DFT results

Task: estimate the G0W0 from HSE06 result for TiPt₃K₂I₆Cl₆ (C2/m) (start: HSE06).
Answer: minimum direct G0W0 band gap (HSE06 starting point) 2.35 eV and minimum direct gap minus fundamental gap (G0W0 on HSE06) 0.05 eV

Task: estimate the r2SCAN result for K2Ba4Sr2Cr2ZrTiRu4O24 (C2/m).
Answer: net spin moment 0.00 μ_B/atom

Q: What does HSE06 give for CuFeO₂ (copper(I) ferrite) (R-3)?
A: The enthalpy of formation is -1.16 eV atom⁻¹.
As measured, CuFeO2 (hexagonal) has a formation enthalpy of -513 kJ/mol (298 K).

Task: estimate the HSE06 result for AgGaS₂ (AGS) (I4/mcm).
Answer: calculated band gap 0.98 eV
Experimentally, AgGaS2 (I-42d) has a band gap of 2.6 eV.

Q: What does r2SCAN give for Fe₄SrSi₂P₂ (I4/mmm)?
A: The enthalpy of formation is -0.44 eV atom⁻¹.

Task: estimate the HSE06 result for Bi2FeMoO7 (Cc).
Answer: average altermagnetic splitting ⟨ΔE⟩ from HSE06 0.192 eV

Q: What does r2SCAN give for Y2O3 (R3)?
A: The elastic shear modulus is 36 GPa and the tensile modulus is 95 GPa.
Experimentally, Y2O3 (cubic, Ia-3) has a shear modulus of 66.3 GPa and a Young's modulus of 165 GPa (ceramic).

Task: estimate the r2SCAN+U result for NiTa₂O₆ (nickel tantalate) (Pnnm).
Answer: calculated smallest direct band-gap energy Eg,dir 3.00 eV

Task: estimate the r2SCAN result for BeOsKH₇ (P-1).
Answer: mean atomic volume 11.2 A^3/atom

Task: estimate the r2SCAN result for In₂Co₂Si₃ (P6₃/mmc).
Answer: mean atomic volume 15.1 A^3/atom

Task: estimate the r2SCAN result for CuSi₃ (R-3m).
Answer: volumetric mass density 3.45 g/cm³, formation energy ΔEcp relative to the most competing phases 184 meV atom⁻¹, atomisation energy per atom 4.32 eV atom⁻¹ and DOS(EF) 0.18 per eV per atom

Task: estimate the r2SCAN+rVV10 result for FeTlO₃ (P6₃/mmc).
Answer: energy gain of the lowest magnetic state found (collinear or noncollinear) over the trial's own order 5.4 meV per magnetic atom, noncollinear stabilization energy with the crystal structure held fixed 14.0 meV per magnetic atom, angle between the closest noncollinear magnetic moments 120 degrees, stabilisation energy of non-collinear magnetic order with respect to the lowest-energy collinear order 5.4 meV per magnetic atom, energy gain of noncoplanar order over the lowest coplanar or collinear state 0.0 meV per magnetic atom and ΔE = E(FM) − E(lowest order, noncollinear included) 240 meV per magnetic atom

Task: estimate the r2SCAN result for Zn2HfGeO6 (R3).
Answer: mean atomic volume 10.5 A^3/atom

Task: estimate the HSE06 result for YLiTeS (P3m1).
Answer: calculated smallest direct band-gap energy Eg,dir 2.45 eV and calculated E_gap with SO coupling 1.36 eV

Q: What does r2SCAN+U give for the (11-26) facet of LiNbO3-type manganese(II) titanate?
A: The surface energy is 1.34 J/m².

Q: What does the RPA on formation and cohesion (on r2SCAN's orbitals) give for Mn6AlSi (P4/mmm)?
A: The cohesive energy E_coh from ACFDT-RPA is 3.03 eV atom⁻¹.

Q: What does r2SCAN+rVV10 give for IrBi₂O₇ (Pc)?
A: The enthalpy of formation is -0.96 eV atom⁻¹.

Q: What does HSE06 give for CaV₂O₆ (calcium metavanadate) (Cmce)?
A: The calculated band gap is 4.49 eV.

Task: estimate the r2SCAN result for Co₈Mn₄Si₃B (Pm-3m).
Answer: bulk modulus 244 GPa

Task: estimate the r2SCAN result for the (001) surface of tetragonal SrZrO3 (I4/mcm).
Answer: surface energy 1.28 J/m²

Q: What does r2SCAN+rVV10 give for Ag₄BaO₃ (Pbcm)?
A: The volumetric mass density is 7.24 g/cm³, the formation energy ΔEcp relative to the most competing phases is 50 meV atom⁻¹ and the atomisation energy per atom is 3.79 eV atom⁻¹.

Q: What does r2SCAN give for Ir₂SrO₅ (Pm)?
A: The volumetric mass density is 9.61 g/cm³, the formation energy ΔEcp relative to the most competing phases is 93 meV atom⁻¹, the atomisation energy per atom is 5.20 eV atom⁻¹ and the DOS(EF) is 0.25 per eV per atom.

Q: What does r2SCAN give for Cd2Nb2O7 (Fd-3m)?
A: The volumetric mass density is 6.19 g/cm³, the formation energy ΔEcp relative to the most competing phases is 12 meV atom⁻¹ and the atomisation energy per atom is 5.50 eV atom⁻¹.
As measured, it has a density of 6.28 g/cm³ (cubic, 298 K).

Q: What does r2SCAN+rVV10 give for VPtSbS₆ (P312)?
A: The volumetric mass density is 4.97 g/cm³ and the atomisation energy per atom is 4.15 eV atom⁻¹.